[r²SCAN + SOC] La2BaSe4 (I-42d), hole transport: Seebeck coefficient at 600 K (doping 1e+18 per cm³) = 688 μV/K, Seebeck coefficient at 600 K (doping 1e+19 per cm³) = 490 μV/K, Seebeck coefficient at 600 K (doping 1e+20 per cm³) = 301 μV/K, Seebeck coefficient at 600 K (doping 1e+21 per cm³) = 131 μV/K
[r2SCAN] NdPd2Si2 (I4/mmm): rms displacement at 298 K (Nd, c) = 0.074 Å, rms displacement at 298 K (Nd, perpendicular to c) = 0.072 Å, rms displacement at 298 K (Pd, c) = 0.079 Å, rms displacement at 298 K (Pd, perpendicular to c) = 0.083 Å, rms displacement at 298 K (Si, c) = 0.077 Å, rms displacement at 298 K (Si, perpendicular to c) = 0.078 Å
[r2SCAN] La2Rh2In (P4/mbm): highest mode slope = 2.2 cm-1/GPa, highest mode Gruneisen parameter = 1.30, least Gruneisen parameter of modes from 50 cm-1 = 1.0, bulk modulus = 85 GPa
[r²SCAN and r²SCAN+rVV10] AsSeS (P21) (remark: signs depend on the cell's orientation): Pockels coefficient (r63) = 0.20 pm/V, Pockels coefficient (r32) = 0.02 pm/V